Calculated properties

PBEsol predicts that the band of the Si-C stretch of CH2 bonded to C and Si (mixed with the skeletal bend at Si bonded to C, two Cl and O; one mode per cell) at the reacting site before the step O-H* + O-Si(nPr)Cl2* → (O)2Si(nPr)Cl* + HCl (earlier: Si(nPr)Cl3 binds at O-H and loses Cl as HCl) on a-SiO$_{2}$ with 4.1 surface OH sites per nm² (cell area 1.5 nm²) (remark: such values missed their lab check in r2SCAN+rVV10; one small patch, and a learned potential made the glass) has a harmonic wavenumber of 757 cm-1. r2SCAN gives F on C's site next to a vacancy of Si in 4H-SiC (P63mc) (4H polytype, charge -2, C1 but nearly Cs symmetry, atom: the defect's F, with 1 Si as neighbours) an on-site IFC along the stiffest principal axis (rest of the lattice fixed) of 26.4 eV/Å², an intermediate principal value of the onsite force-constant tensor Φ$_{ii}$ (all other atoms clamped) of 5.40 eV/Å² and an on-site force constant along the softest direction (all other atoms fixed) of 4.20 eV/Å². PBEsol on r²SCAN geometries predicts that yttrium interstitial in amorphous hydrogenated silicon, 10 at.% hydrogen (E$_{F}$ − E$_{VBM}$ = E$_{g}$/2) (remark: not checked against measurements; a learned potential made the glass) has a thermodynamically stable charge state of 1 e. PBEsol on HSE06 geometries gives an O vacancy with added 2 H (charge 0; 0.2 Å into the Si from the interface; nearest its centre are Si at 1.0 Å, H at 1.4 Å and O at 1.4 Å) in a stack of Si(001)–Al$_{2}$O$_{3}$ interface (remark: atoms' shifts narrowly missed their lab check; one small model of the interface; includes a wider rearrangement of the stack) an initial-state shift in the 1s binding energy of one oxygen atom caused by the defect centered 3.0 Å away of -0.16 eV, an initial-state shift in the 1s binding energy of one oxygen atom caused by the defect centered 3.2 Å away of 0.21 eV, an initial-state shift in the 1s binding energy of one oxygen atom caused by the defect centered 3.7 Å away of 0.68 eV, a change in Si 2p binding energy on introducing the defect (initial-state model, single atom, lower in value of 2 kinds of site 3.7 Å from the defect centre) of -0.09 eV, an initial-state ΔBE(Si 2p) due to the defect (single atom, higher ΔBE of 2 site types 3.7 Å from defect center) of -0.03 eV and an initial-state shift in the 2p binding energy of one silicon atom caused by the defect centered 4.0 Å away of -0.14 eV. rev-vdW-DF2 gives CHCHCCH(O)CH$_{2}$CHCC* on Rh(100) a shortest adsorbate-to-substrate C–Rh bond distance of 1.92 Å, a shortest adsorbate-to-substrate O–Rh bond distance of 2.07 Å, a length of the longest C-C bond within the adsorbed species of 1.53 Å and an internal C-O bond length of the adsorbate of 1.46 Å. HSE06 on r²SCAN geometries predicts that an O atom (bonded to 1 In and 2 Ga; 3.75 Å from the defect) at interstitial H (charge +1; as a hydroxyl; nearest metals Ga at 2.3 Å, Ga at 2.5 Å, Ga at 2.5 Å, Ga at 2.7 Å and Ga at 3.2 Å) in a-InGaO (In:Ga = 1:5) (remark: such values missed their lab check; a learned potential made the glass) has a ¹⁷O quadrupolar coupling constant C_Q of 5.73 MHz. r2SCAN predicts that tetragonal (P42/nmc) HfO2 with Ba on 6.25% of the cation sites and compensating vacancies on 3.12% of the O sites (clamped to the polar phase's (001) plane at -2% biaxial strain, in its own lowest orientation, one quasi-random Hf30Ba2O62 cell) (remark: the same calculation in r2SCAN+rVV10 missed its lab check; the tetragonal cell is distorted, and is tetragonal only on average) has a total energy relative to the ferroelectric orthorhombic (Pca2_1) film of 9.1 meV per formula unit. dielectric-dependent r²SCAN hybrid on r²SCAN geometries gives the Ga vacancy at the Sb-core 30° Shockley partial in gallium antimonide (F$\bar{4}$3m, #216) (Burgers vector 1/6⟨112⟩, line along ⟨110⟩, glide plane (111), core structure: glide set, with its core atoms paired along the line, one defect per 17.3 Å of line) (remark: the same calculation in r2SCAN missed its lab check in Si; includes the potential of a charged line, which depends on the cell; an electronic state is unsure) a binding energy to the dislocation (positive = attractive) for a mid-gap Fermi level, charge state -2 at the core and -3 in the bulk of 1.02 eV. B3LYP-D4/C-PCM gives the Si-H bond of Si(OSiH$_{3}$)(SiH$_{3}$)$_{2}$-H, a model cluster for native silicon oxide, oxidized by aqueous ClO⁻ (3 additional explicit water molecules, 1 M etchant, stepwise oxidation) (remark: this method missed its lab check; only the oxidant's O transfer was searched, and its Cl transfer may be much faster) a rise in G at 25 °C evaluated between the same two points as the ωB97M-V barrier of 61.0 kJ/mol. optB88-vdW//rev-vdW-DF2 predicts that the reaction Al(CH3CH(CH2)CH3)2* + CuI* → Al(CH3CH(CH2)CH3)2I* + Cu* on Al/Cu-terminated θ-CuAl2(101) (remark: the same calculation in rev-vdW-DF2 missed its lab check; only an estimate, as no saddle converged) has an E$_{a}$ relative to separately adsorbed reactants of 0.22 eV. LDA on PBEsol geometries predicts that randomly distributed Sn_Ta substitutional defects in tantalum (Im$\bar{3}$m, #229) (concentration of 12.0 per 100 host sites) has a N(E$_{F}$) of 0.95 states/(eV atom). rev-vdW-DF2 gives the reaction Co(iPr-amd)2* → Co(CH3CH(CH3)NC(CH3)NC(CH3)CH3)(iPr-amd)* + H* on Co/Si-terminated CoSi(100) precovered with 20.5 Co per nm² (1.56 nm² cell, iPr-amd: N,N'-diisopropylacetamidinate) a d$_{TS}$(C-H), breaking bond of 1.49 Å, an abs(ν$_{imag}$) at the TS, rigid slab of 864 cm-1, a net charge on the adsorbate at the saddle point (Bader partitioning) of -0.74 e and a ZPE(TS) − ZPE(reactant state) of -0.19 eV. r2SCAN gives an O atom (bonded to 1 Ga and 2 Zn; to 1 Ga and 3 Zn without the defect; 1.75 Å from the defect) at interstitial H (charge +1; as a hydroxyl; nearest metals Zn at 2.3 Å, Ga at 2.4 Å, Zn at 2.5 Å, Ga at 2.6 Å and Zn at 3.1 Å) in amorphous InGaZnO_x (In/Ga/Zn molar ratio 1/1/4) (remark: not checked against measurements; a learned potential made the glass; includes a lasting rearrangement of the glass; without the cell's charged background, about 0.2 eV higher per unit of positive charge; with the core hole its sign may differ) an initial-state contribution to the O 1s binding energy shift from the average over O atoms in the defect-free film of 0.14 eV and an O 1s binding energy shift without final-state effects, relative to the same atom in the absence of the defect of 0.17 eV. HSE06 on r²SCAN geometries gives an O atom (bonded to 3 In and 1 Zn; 3.24 Å from the defect) at an O vacancy (charge +2; the missing O was bonded to 2 In and 2 Zn; nearest metals Zn at 2.4 Å, In at 2.6 Å, Zn at 2.6 Å, In at 2.7 Å and In at 3.3 Å) in amorphous In-Ga-Zn oxide (In:Ga:Zn = 5:1:3) (remark: such values missed their lab check; a learned potential made the glass; includes a lasting rearrangement of the glass) a ¹⁷O quadrupolar coupling constant C_Q of 1.71 MHz. harmonic transition-state theory on rev-vdW-DF2 gives the reaction Sc(N(CH3)2)3* → Sc(CH3NCH2)(N(CH3)2)2* + H* on Al/Sc-terminated Al3Sc(111) precovered with 10.3 H per nm² (surface cell area 2.03 nm²) (remark: this method missed its lab check on clean surfaces' barriers; may be too fast, as any rise to the separated fragments isn't counted) a common logarithm of the reaction probability per surface collision from the gas phase at 300 °C, layer blocking not included of 0.0. r²SCAN on r²SCAN+rVV10 geometries gives the reaction Si-H + H2S → Si-SH + H2 of one molecule with one Si-H bond in silicon (amorphous, hydrogenated, 10 at.% H, cell formula H$_{12}$Si$_{108}$) (3 typical bonds, averaged) (remark: the same calculation in r2SCAN+rVV10 missed its lab check on reaction energies; a learned potential made the glass; some cells of the glass have a lower form) a reaction energy ΔE (from the isolated molecule and bare glass, byproduct released as gas, negative if favorable) of 0.12 eV. HSE06 predicts that the O-site F dopant in a-In$_{2}$O$_{3}$ (at an O position whose bonds to In were 2.06, 2.13, 2.21 and 2.44 Å long before the defect was created) (remark: a learned potential made the glass; not checked against measurements; one site in one model) has a Fermi level, counted upwards from the conduction band minimum, at which the ion takes two electrons and parts into a neutral O vacancy and a distant ion (charge +1) of 0.53 eV. HSE06 on r²SCAN geometries predicts that an In atom (bonded to 6 O at 2.10 to 2.24 Å) in amorphous In-Zn oxide (In:Zn = 2:1) (defect-free, quenched sample 8) (remark: such values missed their lab check, which had only other elements; a learned potential made the glass) has a ¹¹⁵In quadrupole coupling C_Q (eQV_zz/h) of 194 MHz. DD-r²SCAN gives Ge on La's site in hexagonal La2O3 (P-3m1) (net spin 0 μB at charge -1 and 1 μB at charge -2) (remark: one charge is never the lowest (negative U)) a generalised configuration coordinate offset ΔQ between the -1 and -2 charge states of 7.78 amu^½ Å and a maximum ionic displacement between the -1 and -2 charge states of 0.89 Å. PBEsol gives a stepped Ag(100) surface with a single In adatom at a close-packed step (remark: the same calculation in r2SCAN+rVV10 missed its lab check on barriers) an upper-terrace diffusion barrier (hopping) of 0.371 eV, a diffusion barrier for hopping along the lower step edge of 0.244 eV, an E$_{hop}$ for descent over the step (from the upper edge) of 0.532 eV, a step-edge (Ehrlich–Schwoebel) barrier for interlayer hopping, descent saddle minus terrace saddle of 0.213 eV, a descent saddle-point energy for the exchange mechanism, relative to the upper-edge adsorption site of 0.420 eV and an Ehrlich–Schwoebel barrier for exchange (step-descent saddle energy minus terrace saddle energy) of 0.101 eV. HSE06 gives Zn on Al's site next to a vacancy of Al in wurtzite AlN (P63mc) (in its lowest form at each charge) (remark: the pair may not be bound; not checked against measurements) a relaxation volume for q = -2, E$_{F}$ at the VBM of 8.9 Å^3, a relaxation volume in charge state -2 with the Fermi level at the conduction band minimum of -5.1 Å^3, a dE_f/dε_∥ ((001) biaxial strain, tension positive, charge state -2, E$_{F}$ = E$_{VBM}$) of -423 meV/%, a strain sensitivity of the defect formation energy under [100] uniaxial tensile stress, signed minimum over orientations (q = -2, Fermi level at VBM) of -171 meV/% and a maximum strain derivative of the defect formation energy over orientations, uniaxial tension along [100], charge state -2, Fermi level at the VBM of -140 meV/%. harmonic transition-state theory on r²SCAN+rVV10//rev-vdW-DF2 predicts that the bond-breaking step that turns adsorbed SiF$_{2}$I into adsorbed SiF$_{2}$ plus iodine adatom on Si/Ti-terminated Ti$_{5}$Si$_{3}$(0001) (remark: the same calculation in rev-vdW-DF2 missed its lab check on barriers; run without spin, with rev-vdW-DF2's change with spin added; the program warned about an electronic state; the barrier may be far too high, as the top wasn't joined to the reactant; no saddle, as the path falls straight to the products) has a 200 °C forward rate constant, log10(k/s⁻¹) of 5.0, a 300 °C forward rate constant, log10(k/s⁻¹) of 6.3, a 400 °C forward rate constant, log10(k/s⁻¹) of 7.1 and a log10 of the reverse rate coefficient in s⁻¹ per surface site at 300 °C, for unit coverages of the reacting species of -5.1. ωB97X-D3(BJ) predicts that the reactant-side complex on the gas-phase abstraction pathway from Hf(CH$_{3}$O)$_{4}$ + O to Hf(CH$_{3}$O)$_{3}$(HCHO) + OH (spin multiplicity 3) has a net spin population on the first reactant fragment of 0.43. optB88-vdW//rev-vdW-DF2 predicts that the reaction Si3H8* + Cl* → SiH3SiH2SiH2* + HCl* on Si/Ti-terminated C54-TiSi2(131) (axes a < b < c) (remark: the same calculation in rev-vdW-DF2 missed its lab check; close to its periodic image, so may depend on the cell's size; a reactant or product has no intact minimum) has an E$_{a}$ relative to separately adsorbed reactants of 2.22 eV. LAK on r²SCAN geometries gives an O atom (bonded to 2 Ga and 1 Zn; to 3 Ga without the defect; 2.92 Å from the defect) at an O vacancy (charge 0; the missing O was bonded to 2 Ga and 1 Zn; nearest metals Ga at 1.3 Å, Zn at 1.8 Å, Ga at 2.4 Å, Ga at 2.9 Å and Zn at 3.5 Å) in a-GaZnO (Ga:Zn = 5:1) (remark: such values missed their lab check; a learned potential made the glass) a ¹⁷O quadrupolar coupling constant C_Q of 4.33 MHz. DD-PBE0 on HSE06 geometries gives the Sc-H pair (Sc$_{\mathrm{Hf}}$–H$_{\mathrm{i}}$) in HZO (Pc, #7) (polar orthorhombic phase, Hf and Zr in alternate (001) planes, charge +1, spin 1/2, about C1 symmetry, nucleus: Zr with 7 O at 2.02 to 2.28 Å, 2.28 Å from the atom with the most spin) an e²qQ/h (⁹¹Zr) of -35.2 MHz and a Voronoi spin population of the atom of -0.009 electrons. r2SCAN predicts that an O atom (bonded to 1 In, 2 Ga and 1 Zn; 3.94 Å from the defect) at an O vacancy holding one H (charge -1; as H on metal; the missing O was bonded to 1 In, 2 Ga and 1 Zn; nearest metals Zn at 2.1 Å, In at 2.2 Å, Ga at 2.2 Å, Ga at 2.8 Å and Zn at 3.1 Å) in amorphous InGaZnO_x (In/Ga/Zn molar ratio 1/4/1) (remark: such values missed their lab check; a learned potential made the glass; it may ionize in a larger cell; metals trap two of the electrons, and in HSE06 such forms are almost never as stable as charge +1; the sign means little, as η is near 1) has a ¹⁷O quadrupolar coupling constant C_Q of 1.43 MHz and an asymmetry η$_{Q}$ of the quadrupole coupling tensor of 0.97. r2SCAN predicts that beryllium selenide (F$\bar{4}$3m, #216) (shear plane (111), shear direction [$\bar{1}$$\bar{1}$2], remaining stresses zero) (remark: on a k-mesh that may miss the band edges) has a computed E$_{g}$ at 31.5% strain in shear of 1.51 eV. DD-r²SCAN predicts that Mg on Zr's site next to Y on Zr's site in monoclinic ZrO2 (P21/c) (in its lowest form at each charge) (remark: not checked against measurements) has a relaxation volume for q = -1, E$_{F}$ at the VBM of 7.9 Å^3, a relaxation volume in charge state -1 with the Fermi level at the conduction band minimum of 7.6 Å^3, a dE_f/dε_∥ ((001) biaxial strain, tension positive, charge state -1, E$_{F}$ = E$_{VBM}$) of -126 meV/% and a linear coefficient of E$_{f}$(ε) for uniaxial stress in the [100] direction, ε > 0 in tension, charge state -1, ε$_{F}$ at the VBM of -149 meV/%. HSE06 predicts that an Al vacancy near the interface of SiO$_{2}$ deposited on the polar faces of Al$_{0.25}$Ga$_{0.75}$N (interface 1, metal-polar (0001) surface of Al$_{0.25}$Ga$_{0.75}$N adjoining SiO$_{2}$: site 5.8 Å within Al$_{0.25}$Ga$_{0.75}$N, bonded to 4 N) (remark: one site in one model; a metastable level; the defect moves or rebonds away from this site; not converged with the cell's size; a broken-symmetry spin state; this method missed its lab check; includes rebonding) has a vertical charge transition level above the Al$_{0.25}$Ga$_{0.75}$N VBM (charge +2 → +1) of 2.94 eV, an ionic relaxation energy in charge state +1 after a vertical transition from charge state +2 of 1.50 eV and a mass-weighted structural difference between the equilibrium geometries in charge states +2 and +1 of 11.8 amu^½ Å. HSE06 ΔSCF on r²SCAN geometries gives an O atom (neighbours Ga at 1.80 Å (which has 4 O), Ga at 1.92 Å (4 O), In at 2.22 Å (6 O); 3.12 Å from the defect) at an O vacancy (charge 0; the missing O was bonded to 3 Ga; nearest metals Ga at 1.5 Å, Ga at 1.6 Å, Ga at 2.6 Å, In at 3.1 Å and Ga at 3.4 Å) in a-InGaO (In:Ga = 1:2) (remark: not checked against measurements; a learned potential made the glass) an O 1s XPS binding energy shift vs. the mean over O atoms in the defect-free film of -0.08 eV. PBEsol ΔSCF on r²SCAN+rVV10 geometries predicts that an N atom (in C10H31N5Ta; bonded to H, 2 C and Ta; donating an H bond to O) of reacted Ta(NMe2)5 (turned into C10H31N5Ta (with H from the slab, on Hf and O)) on monoclinic HfO$_{2}$($\bar{1}$11) hydroxylated to 2.3 bridged and 2.3 terminal OH groups/nm² (surface concentration Γ = 0.76 nm⁻²) (remark: not checked against measurements; other products may be lower) has a core-level N 1s binding-energy shift relative to N bonded to 2 C and Ta in gaseous Ta(NMe2)5, a mean over 5 such atoms of 1.56 eV.